{"formula": "a-ZnSnO3", "case": "reaction Zn-O + HF → Zn-F + H-O of one molecule with one Zn-O bond, at a 1.99 Å Zn–O bond taken as representative, attacked Zn coordinated to 4 O, leaving O to 4 Zn at angles of 90°, 109° and 113° to the bond, before the molecule approaches", "xc": "r²SCAN+rVV10", "remark": "a learned potential made the glass", "partial charge of the attacked zinc from Bader analysis [e]": 1.31, "partial charge (Bader) on the leaving O [e]": -1.25}